Crystal, Symmetry, Method, Remark, Result
copper indium antimonide Cu3In2Sb, P4/mmm, r2SCAN meta-GGA, -, unit-cell parameter a 3.040 Å; lattice constant c 11.54 Å; density 8.438 g/cm3; average nearest-neighbor distance 2.857 Å
calcium zirconium nitride CaZrN2, I-42d, PET-MAD-S 1.6 (machine-learned potential), doubtful: the cell is unstable against strain in DFT, Voigt–Reuss–Hill shear modulus 23.61 GPa; aggregate Young's modulus Y (VRH) 63.73 GPa; elastic modulus C11 194.6 GPa; elastic modulus C12 73.20 GPa; elastic modulus C13 96.76 GPa; elastic modulus C33 72.97 GPa
Tl3Bi3Te5Se, Cm, r2SCAN meta-GGA, -, formation energy from the elements -0.4 eV atom⁻¹
Ti-In compound Ti3In, P4/mmm, rev-vdW-DF2, -, formation energy from the elements -0.1 eV atom⁻¹